DFT results

DFT-HSE06 gives Ag4Au2TaNbS8 (P-4m2) ((001) plane strained biaxially by -2%) a strain normal to the (001) plane of 0.656 %. DFT-r2SCAN predicts that HfNb2N (P4/nmm) (+2% biaxial strain in the (001) plane) has a strain normal to the (001) plane of -1.876 %. DFT-PBEsol predicts that GaAl2PAs2 (I-4m2) (+2.4% biaxial strain in the (001) plane) has a strain normal to the (001) plane of -2.459 %. DFT-r2SCAN predicts that Ga3PAs2 (I-4m2) ((001) plane strained biaxially by +2.4%) has a strain normal to the (001) plane of -2.116 %. DFT-r2SCAN predicts that Mg3BN3 (P4/mmm) ((001) plane strained biaxially by -0.8%) has a strain normal to the (001) plane of 0.306 %. DFT-HSE06 gives KCuO (I4/mmm) ((001) plane strained biaxially by -1.5%) a strain normal to the (001) plane of 0.888 %. DFT-r2SCAN predicts that MgLa2Y (P4mm) ((001) plane strained biaxially by +1.6%) has a strain normal to the (001) plane of -2.222 %. DFT-r2SCAN predicts that Y4Au3Li (P4/mmm) ((001) plane strained biaxially by +2.4%) has a strain normal to the (001) plane of -2.022 %. DFT-r2SCAN gives BaRuAs (P4/nmm) ((001) plane strained biaxially by +1%) a strain normal to the (001) plane of -0.731 %. DFT-r2SCAN gives K3VO4 (I-42m) ((001) plane strained biaxially by -2%) a strain normal to the (001) plane of 2.853 %. DFT-r2SCAN predicts that La2BiO2 (I4/mmm) (+0.8% biaxial strain in the (001) plane) has a strain normal to the (001) plane of -0.618 %. DFT-r2SCAN predicts that Ba3PtO4 (I4/mmm) ((001) plane strained biaxially by +1%) has a strain normal to the (001) plane of -0.522 %. DFT-r2SCAN gives Ba2HfZrO6 (P4/mmm) ((001) plane strained biaxially by -0.8%) a strain normal to the (001) plane of 0.428 %. DFT-r2SCAN gives NiAu3 (P4/mmm) (-1.5% biaxial strain in the (001) plane) a strain normal to the (001) plane of 2.720 %. DFT-r2SCAN gives KGaSnS4 (I-4) ((001) plane strained biaxially by +1.5%) a strain normal to the (001) plane of -1.589 %. DFT-HSE06 predicts that Li2MnSnSe4 (I-4) ((001) plane strained biaxially by +1.5%) has a strain normal to the (001) plane of -1.891 %. DFT-r2SCAN predicts that NbSbP2O10 (P4mm) ((001) plane strained biaxially by -0.8%) has a strain normal to the (001) plane of 0.414 %. DFT-r2SCAN predicts that IrRhPt10 (I4/mmm) ((001) plane strained biaxially by +3%) has a strain normal to the (001) plane of -3.959 %. DFT-HSE06 gives CuAlSe2 (P4_2/m) ((001) plane strained biaxially by +2.25%) a strain normal to the (001) plane of -0.153 %. DFT-r2SCAN gives MgFePt2 (P4/mmm) (+1% biaxial strain in the (001) plane) a strain normal to the (001) plane of -0.968 %. DFT-HSE06 gives BaS3 (P-421m) (+1.5% biaxial strain in the (001) plane) a strain normal to the (001) plane of -0.854 %. DFT-r2SCAN gives Fe2PtPd (P4/mmm) ((001) plane strained biaxially by +1.6%) a strain normal to the (001) plane of -1.599 %. r2SCAN+D3(BJ) gives BiSbOS2 (P4/nmm) ((001) plane strained biaxially by +1.5%) a strain normal to the (001) plane of -1.049 %. DFT-PBEsol gives NaTbO2 (I4_1/amd) ((001) plane strained biaxially by -0.5%) a strain normal to the (001) plane of 0.628 %. DFT-r2SCAN predicts that V4GaGe (P4/mmm) ((001) plane strained biaxially by -1%) has a strain normal to the (001) plane of 0.754 %. DFT-r2SCAN gives PbCdSn2Sb4 (I-4) ((001) plane strained biaxially by -0.8%) a strain normal to the (001) plane of 1.249 %. DFT-r2SCAN gives Rb2Sc2F4Br3Cl (I4mm) ((001) plane strained biaxially by -1.5%) a strain normal to the (001) plane of 0.786 %. DFT-r2SCAN predicts that InGa2AlP4 (P-4m2) ((001) plane strained biaxially by +1%) has a strain normal to the (001) plane of -0.957 %. DFT-PBEsol gives ErFe2Si2 (I4/mmm) (-2% biaxial strain in the (001) plane) a strain normal to the (001) plane of 1.668 %. HSE06+D3 gives Bi2OS2 (P4/nmm) ((001) plane strained biaxially by +1%) a strain normal to the (001) plane of -0.815 %. DFT-r2SCAN gives Li6S2Se (I4/mmm) ((001) plane strained biaxially by -1.5%) a strain normal to the (001) plane of 0.703 %. DFT-r2SCAN predicts that Hg2STe (P-4m2) ((001) plane strained biaxially by +1%) has a strain normal to the (001) plane of -1.486 %.